Computed values

Formula & Space group & Case & Functional & Result \\
\hline
ZrCo2Si2 & I4/mmm & - & DFT (LDA) & DOS near EF (about ±0.4 eV) 0.581 states/eV per atom \\
La12PdAuIn4 & P-62m, #189 & -2.25% biaxial strain parallel to (0001) & BEEF-vdW & DOS near EF (about ±0.4 eV) 1.454 states/eV per atom; energy difference ΔE with respect to the unstrained lattice 3.980 meV per atom; mean biaxial stress (tension positive) -1.006 GPa \\
RuNi2Si4 & R-3m & - & DFT (LDA) & atomic volume 13 Å³ per atom \\
CaYSe2 & Imma, #74 & - & DFT-PBEsol & atomic volume 24 Å³ per atom \\